According to r2SCAN molecular dynamics, one impact of a neutral 25 eV Ar atom on Si(100)-(2×1), with one H on each dimer atom, after adding 2.5 HCl per nm² (normal incidence, impact parameters 0.89 Å to H (0.8 Å deep) and 0.40 Å to Si (2.1 Å deep), slab at 0 K, depth measured from the topmost host atom, positive inward) (remark: one trajectory, not a mean) has a projectile kinetic energy at 35.1 fs of 4.19 eV, a projectile kinetic energy at 56.8 fs of 1.02 eV, a projectile kinetic energy at 131.9 fs of 0.29 eV, a projectile kinetic energy at 209.3 fs of 0.76 eV, a projectile kinetic energy at 296.5 fs of 0.95 eV and a projectile kinetic energy at 353.7 fs of 0.96 eV.